DFT results

Formula, Space group, System, Functional, Remark, Isotropic component of the aluminum-27 hyperfine interaction [MHz], ²⁷Al anisotropic hyperfine constant b (A∥ = a + 2b) [MHz]
α-Al2O3, R-3c, "C on Al's site next to C on O's site, charge 0, spin 1/2, about C1 symmetry, nucleus: Al with 5 O at 1.83 to 1.98 Å and 1 C at 2.23 Å, 2.23 Å from the atom with the most spin", HSE06, the isotropic part lacks core polarization, 20.0, 4.76
2H-aluminium nitride, -, "C substituting for N paired with C substituting for N, charge +1, spin 1/2, about Cs symmetry, nucleus: Al with 3 N at 1.87 to 1.90 Å and 1 C at 2.04 Å, 2.04 Å from the atom with the most spin, mean of 2 alike", DD-PBE0 on HSE06 geometries, this charge is never the stable one; the isotropic part lacks core polarization, 67.9, 10.1